Calculated properties

When Ni on Hf's site in monoclinic HfO2 (space group P21/c) (charge -1, spin 1/2, about C1 symmetry, nucleus: Hf with 7 O at 2.04 to 2.25 Å, 3.78 Å from the atom with the most spin) is calculated with HSE (remark: hardly checked against measurements for such a metal; the ground state is unsure; the isotropic part lacks core polarization), the A_iso(¹⁷⁷Hf) is -4.82 MHz and the dipolar ¹⁷⁷Hf hyperfine coupling constant T (A∥ = a_iso + 2T) is -1.04 MHz.